First-principles data

- rhombohedral Nb2Zr2C3N (R-3m): DFT-r2SCAN volume 11.9 Å³/atom